First-principles data

r2SCAN predicts that a Ga atom (bonded to 4 O; 3.42 Å from the defect) at interstitial H (charge +1; as a hydroxyl; nearest metals In at 2.5 Å, Zn at 2.5 Å, Zn at 2.7 Å, Zn at 2.7 Å and In at 2.7 Å) in amorphous InGaZnO4 (cooled at 270 K/ps) (remark: not checked against measurements; a learned potential made the glass; without the cell's charged background, about 0.2 eV higher per unit of positive charge; with the core hole its sign may differ) has an initial-state Ga 1s binding-energy shift (relative to its element's mean in the defect-free film) of -0.14 eV and an initial-state Ga 1s binding-energy shift (relative to the same atom without the defect) of 0.08 eV.
r2SCAN gives Cu on Al's site in alpha-AlF3 [R-3c] (remark: this charge state isn't settled) a distance from the Cu atom to its nearest neighbour, F (charge +1) of 1.85 Å and a displacement of the Cu atom from the lattice site (charge +1) of 0.00 Å.
r2SCAN on HSE06 geometries gives Sb$_\text{N}$ in gallium nitride (charge +2, spin 1, about C1 symmetry, nucleus: Ga with 3 N at 1.91 to 1.92 Å and 1 Sb at 2.44 Å, 2.44 Å from the atom with the most spin) (remark: the ground state is unsure) a quadrupole coupling eQVzz/h of ⁶⁹Ga of 23.9 MHz and a net spin on the atom (in its Voronoi cell) of 0.017 electrons.
PBE0-D3(BJ)/SMD//B3LYP-D4 gives F⁻-induced Si-O bond rupture with NH$_4$⁺ present in the Si(OSiH$_3$)$_2$(OH)-OSiH$_3$ cluster model of SiO$_2$ in aqueous media (with 3 extra water molecules treated explicitly, 1 mol L⁻¹ preassembled etchant, via an associative pathway) (remark: this method missed its lab check; the change with temperature is unreliable) a log10 of the Eyring rate per bond in s⁻¹ (80 °C, 1 mol/L of preassociated etchant) of 0.6.
HSE06 predicts that a regular Zn-O bond near the interface of amorphous HfO2 on amorphous InGaZn4O7 (0.2 Å into the amorphous HfO2 from interface 1, total charge 0, reaction: among the atoms of Zn-O + H2O, a step that breaks O-Hf and O-H and forms Ga-O, Zn-O, Zn-O, O-Hf and O-H) (remark: one path at one site in one model; an end point may not be fully relaxed; the products have a lower arrangement; not checked against measurements) has a reaction energy (final less initial state) of 0.50 eV.
harmonic transition-state theory on RPBE//rev-vdW-DF2 gives the reaction HCl* → Cl* + H* on Al-terminated θ-CuAl2(001) precovered with 5.5 Cl per nm² (in-plane cell area 1.46 nm²) (remark: an adsorbed state may be short-lived) a log10 of the forward rate constant in s⁻¹ (200 °C) of 7.1, a log10 of the forward rate constant in s⁻¹ (300 °C) of 7.9 and a log10 of the forward rate constant in s⁻¹ (400 °C) of 8.5.
r2SCAN+rVV10 predicts that one H2O molecule in amorphous La2O3 (at one cell's lowest site, centred 2.51 Å from the nearest atom of the undisturbed glass, closest contact H to O 1.54 Å, at rest) (remark: a learned potential made the glass; for the intact gas, which may also react with the glass) has a harmonic wavenumber of the guest with the glass held still (7th highest mode) of 310 cm-1, a harmonic wavenumber of the guest with the glass held still (8th highest mode) of 290 cm-1 and a harmonic wavenumber of the guest with the glass held still (9th highest mode) of 160 cm-1.
r2SCAN-D4//PBE0-D3(BJ) predicts that the gas-phase reaction TiCl4(NH2Me) → TiCl4 + MeNH2 (remark: not checked against measurements) has a bond dissociation enthalpy at 298 K of 77.5 kJ/mol.
PBEsol gives iridium [Fm$\bar{3}$m] (sheared along [100] on (001), cell otherwise free to relax) (remark: the same calculation in r2SCAN missed its lab check; in r2SCAN an instability sets in before the peak) an ideal shear strength (first peak of the true stress) of 28.0 GPa.
HSE06 on r2SCAN geometries gives an H atom (neighbours Zn at 1.73 Å (which has 4 O); nearest O at 2.24 and 2.44 Å) with the most spin in its sphere at interstitial H (charge 0; as H on metal; nearest metals Zn at 1.7 Å, In at 2.6 Å, In at 2.7 Å, Zn at 3.0 Å and Ga at 3.0 Å) in amorphous In-Ga-Zn oxide (In:Ga:Zn = 3:1:2) (remark: a learned potential made the glass; the structure isn't a minimum in HSE06; this form is never the stable one in HSE06) an isotropic ¹H hyperfine coupling of 1074 MHz, a principal ¹H hyperfine value (smallest in size) of 1070 MHz, a principal ¹H hyperfine value (middle in size) of 1074 MHz and a principal ¹H hyperfine value (largest in size) of 1076 MHz.
PBE0-D3(BJ)//ωB97X-D3(BJ) predicts that the gas-phase ion-pair formation e⁻ + POBr2 → POBr⁺ + Br⁻ + e⁻ (remark: not checked against measurements) has a thermochemical threshold energy at 0 K of 8.62 eV.
ωB97M-V//ωB97X-D3(BJ) predicts that gaseous AlH3(NMe3) (name: trihydrido(trimethylamine)aluminium) (remark: not checked against measurements) has a vertical ionization energy of 9.79 eV and an adiabatic ionization energy of 8.63 eV.
PBEsol (partly with r2SCAN force constants) + T-matrix and Boltzmann transport predicts that Al$_\text{i}$ in β-silicon nitride (1E20 defects/cc, defect charge +3, free-carrier scattering off) (remark: the same calculation in r2SCAN missed its lab check on dopants that give free carriers; the defect's scattering is probably a little low; this method makes the pure crystal's conductivity far too high) has a mean phonon-defect scattering rate (2 THz) of 0.80 ns⁻¹, a mean phonon-defect scattering rate (3 THz) of 7.1 ns⁻¹, a mean phonon-defect scattering rate (4 THz) of 130 ns⁻¹, a mean phonon-defect scattering rate (6 THz) of 89 ns⁻¹, a mean phonon-defect scattering rate (8 THz) of 95 ns⁻¹ and a mean phonon-defect scattering rate (12 THz) of 74 ns⁻¹.
RPBE + dilute-defect thermodynamics gives V$_\text{Mo}$ in MoAl$_5$ [R$\bar{3}$c] (remark: not checked against measurements) an effective formation energy at low temperature (stoichiometric crystal) of 1.04 eV.
BEEF-vdW + harmonic transition-state theory on rescaled rev-vdW-DF2 geometries and vibrations gives C diffusion into the Co/Si-terminated CoSi$_2$(110) surface (1.2 × 10¹⁴ C atoms/cm², from the preferred adsorption site to the preferred site up to 2.15 Å below the surface) (remark: not checked against measurements; a lower route may have been missed) a log10 of the rate constant in s⁻¹ (200 °C) of 5.0, a log10 of the rate constant in s⁻¹ (300 °C) of 6.5 and a log10 of the rate constant in s⁻¹ (400 °C) of 7.5.
r2SCAN+rVV10 gives Rh on Ir(100) in pseudomorphic registry (3 ML) a work function of 5.20 eV, a shortest distance from the first layer to substrate Ir of 2.70 Å, a Bader charge per atom of the first layer of 0.03 e, a magnitude of the top layer's Hirshfeld spin moment per atom of 0.00 μB and a top layer's d-band centre relative to the Fermi level of -1.78 eV.
RPBE + transition-state theory with r2SCAN vibrations gives Ni-Si divacancy in Ni2Si [Pnma] (remark: the same calculation in r2SCAN missed its lab check on diffusion in compounds; a lower path may exist) a log10 of the defect's own diffusion coefficient in cm²/s at 300 °C (along c) of -10.4.
PBEsol ΔSCF on r2SCAN+rVV10 geometries predicts that a C atom (bonded to 3 H and Si; C-Si 1.86 Å; one of 2 alike) of intact adsorbed SiMe3(NMe2) on 0.25 ML O(hcp)/Ru(0001)-(2×2) (adsorption density 0.99 nm⁻²) (remark: not checked against measurements; the hole is probably overscreened in this small cell) has a core-level C 1s binding-energy shift (relative to C bonded to 3 H and Si in gaseous SiMe3(NMe2), after adding the adsorbate-free surface's work function) of -0.07 eV.
HSE06 on r2SCAN geometries gives a Ga atom (bonded to 5 O; 3.57 Å from the defect) at interstitial H (charge -1; as a hydroxyl; nearest metals Ga at 2.5 Å, In at 2.6 Å, Ga at 2.7 Å, Ga at 3.0 Å and Ga at 3.1 Å) in amorphous In-Ga oxide (In:Ga = 1:5) (remark: such values missed their lab check; a learned potential made the glass; metals trap two of the electrons, and in HSE06 such forms are almost never as stable as charge +1) a quadrupole coupling C_Q of ⁷¹Ga of -18.4 MHz.
ωB97M-V//ωB97X-D3(BJ) gives gaseous ZrFCl2 (name: dichlorofluorozirconium) (remark: not checked against measurements) an adiabatic ionization energy of 7.91 eV and a vertical electron affinity of 1.20 eV.
HSE06 on r2SCAN+rVV10 geometries gives w-Al$_{0.67}$Sc$_{0.33}$N:(Be,O) with Be substituting 8.33% of cations and O substituting 8.33% of anions (zero pressure, single Al$_{28}$Sc$_{16}$Be$_4$N$_{44}$O$_4$ SQS realization, uniform (no nucleation or domain walls) switching through the layered hexagonal structure) a calculated band gap (at the transition state) of 2.8 eV.
TASK gives a-Al$_2$O$_3$/a-InGa$_3$Zn$_2$O$_8$ interface with a nearby oxygen vacancy (site in the amorphous InGa$_3$Zn$_2$O$_8$ film, 3.9 Å off interface 2, bonds to 2 gallium and 1 zinc) (remark: one site in one model; shallow levels aren't counted; a lower structure may be missing) a stable charge with the Fermi level at the VBM of amorphous InGa3Zn2O8 of 2 e and a stable charge with the Fermi level at the CBM of amorphous InGa3Zn2O8 of 0.00 e.
ωB97M-V//ωB97X-D3(BJ) predicts that gaseous NEtMe (name: ethylmethylaminyl radical) has a change in the cation's energy on relaxing from the neutral's geometry (the cation is rearranged) of -4.20 eV and a change in the anion's energy on relaxing from the neutral's geometry of -0.12 eV.
transition-state theory on optB88-vdW//r2SCAN+rVV10 gives the reaction APTES → Si(OEt)2(C3H8N)* + OEt* (with further changes of bonds; APTES = (3-aminopropyl)triethoxysilane) on amorphous HfO$_2$ surface with an OH density of 6.7 nm⁻² (1.19 nm² surface unit cell, gas-phase pressure of 10 Pa) (remark: r2SCAN+rVV10 missed its lab check on sticking probabilities; a lower path may exist; one patch of a glass that a learned potential made; other bonds change too; the product can fall back, so it assumes a further step that takes 1 s) a log10 of the net rate per site in s⁻¹, ignoring competing reactions (150 °C) of 0.6, a log10 of the net rate per site in s⁻¹, ignoring competing reactions (250 °C) of 2.5, a log10 of the net rate per site in s⁻¹, ignoring competing reactions (350 °C) of 2.3 and a log10 of the net rate per site in s⁻¹, ignoring competing reactions (450 °C) of -0.2.